Compound & Symmetry & Case & measured & Method & Remark & Result \\
\hline
RuCuAl4 & C2/m & - & - & HSE06 & - & volume 13.9 Å³/atom \\
Sc2MnAgC & P4/mmm & - & - & LDA & not the ground state; doubtful & shear modulus (VRH average) 74.29 GPa; polycrystalline Young's modulus (Hill) 190.9 GPa; C11 281.7 GPa; C12 38.21 GPa; C13 76.49 GPa; C33 419.9 GPa \\
CsNbS2 & P-6m2 & - & - & r2SCAN & - & C13 26.75 GPa; C33 176.2 GPa; C44 37.15 GPa; VRH Poisson's ratio 0.242; longitudinal wave velocity of the polycrystalline aggregate 5.021 km/s; polycrystalline transverse sound velocity 2.930 km/s \\
C6H8I4Hg2N2 & P-1 & - & - & PET-MAD-S 1.6+D3(BJ) (machine-learned potential) & without LO-TO splitting & maximum zone-center phonon frequency (no LO-TO splitting) 3146 cm⁻¹ \\
CuGa4AlTe8 & P-42m & under uniaxial strain of -1.5% in the [001] direction & - & HSE06 & - & calculated direct gap E_g,dir 1.112 eV; median optical transition energy E_med 4.729 eV \\
C18H10Te4 & P-1 & - & - & r²SCAN+D4 & - & volume 13.1 Å³/atom \\
MnS6F2 & C2/m & spins alternating (001) planes & - & DD-r²SCANH & - & maximum site-projected spin moment 4.613 μ_B \\
CeCO & C2/m & - & - & r2SCAN & - & density of states within about 0.2 eV of the Fermi energy 1.504 states/eV per atom \\
C2HgN2O2 & C2/m & - & - & r²SCAN+D4 & doubtful & hole effective mass m_h* harmonically averaged over directions 1.571 m_0 \\
21H-SiC & - & +3% biaxial strain in (0001), no Poisson relaxation & unstrained SiC (4H, P63mc): band gap 3.26 eV (below 5 K) & DD-RSH-CAM & - & calculated electronic band gap 2.59 eV \\
Mn4CoPtNi4 & P4/m & - & - & rev-vdW-DF2+SOC & not the ground state & magnetization M 1.55 μB/atom \\
CaTaO2 & C2/m & - & - & PET-OMat-S (machine-learned potential) & - & Θ_D (elastic) 415.9 K \\